Crystal & Space group & Method & Result \\
\hline
RuIr₃Ga₄ & Pmmm & DFT (r2SCAN) & average volume of ruthenium atoms by Bader partitioning 16.0 Å³; average volume of iridium atoms by Bader partitioning 18.0 Å³; average volume of gallium atoms by Bader partitioning 9.9 Å³ \\
Ba2Au6GeSb & C2/m & DFT (r2SCAN) & average volume of barium atoms by Bader partitioning 27.4 Å³; average volume of gold atoms by Bader partitioning 26.2 Å³; average volume of germanium atoms by Bader partitioning 18.4 Å³; average volume of antimony atoms by Bader partitioning 27.3 Å³ \\
Ti₂MnRh₂CuAl₂ & P4̄m2 & DFT (r2SCAN) & average volume of titanium atoms by Bader partitioning 9.3 Å³; average volume of manganese atoms by Bader partitioning 15.0 Å³; average volume of rhodium atoms by Bader partitioning 22.6 Å³; average volume of copper atoms by Bader partitioning 15.2 Å³; average volume of aluminum atoms by Bader partitioning 6.9 Å³ \\
NbOCl3 & P42/mnm & r2SCAN+rVV10 & average volume of niobium atoms by Bader partitioning 10.3 Å³; average volume of oxygen atoms by Bader partitioning 14.4 Å³; average volume of chlorine atoms by Bader partitioning 29.4 Å³ \\
Ba3PtIn2 & C2/c & DFT (r2SCAN) & average volume of barium atoms by Bader partitioning 33.3 Å³; average volume of platinum atoms by Bader partitioning 39.8 Å³; average volume of indium atoms by Bader partitioning 42.4 Å³ \\
NaSnBrCl₂ & P2₁/m & r2SCAN+rVV10 & average volume of sodium atoms by Bader partitioning 10.2 Å³; average volume of tin atoms by Bader partitioning 23.8 Å³; average volume of bromine atoms by Bader partitioning 43.4 Å³; average volume of chlorine atoms by Bader partitioning 30.0 Å³ \\
Ru₂PdAl₃ & P4/mmm & DFT (r2SCAN) & average volume of ruthenium atoms by Bader partitioning 22.3 Å³; average volume of palladium atoms by Bader partitioning 20.6 Å³; average volume of aluminum atoms by Bader partitioning 5.3 Å³ \\
Sc₂AlSn₂ & Immm & DFT (r2SCAN) & average volume of scandium atoms by Bader partitioning 13.3 Å³; average volume of aluminum atoms by Bader partitioning 18.5 Å³; average volume of tin atoms by Bader partitioning 33.8 Å³ \\
Ag₄OF₂ & C2/m & DFT (r2SCAN) & average volume of silver atoms by Bader partitioning 16.5 Å³; average volume of oxygen atoms by Bader partitioning 10.3 Å³; average volume of fluorine atoms by Bader partitioning 11.8 Å³ \\
SrMg₈Ir₄ & I4/mmm & DFT (r2SCAN) & average volume of strontium atoms by Bader partitioning 18.9 Å³; average volume of magnesium atoms by Bader partitioning 7.6 Å³; average volume of iridium atoms by Bader partitioning 40.8 Å³ \\
C9H3BrOS2 & P-1 & r2SCAN+rVV10 & average volume of carbon atoms by Bader partitioning 10.3 Å³; average volume of hydrogen atoms by Bader partitioning 6.0 Å³; average volume of oxygen atoms by Bader partitioning 18.5 Å³; average volume of sulfur atoms by Bader partitioning 25.3 Å³; average volume of bromine atoms by Bader partitioning 34.4 Å³ \\
RbV₂WO₈ & C2/m & r2SCAN+U & average volume of rubidium atoms by Bader partitioning 27.4 Å³; average volume of vanadium atoms by Bader partitioning 8.0 Å³; average volume of tungsten atoms by Bader partitioning 9.2 Å³; average volume of oxygen atoms by Bader partitioning 17.6 Å³ \\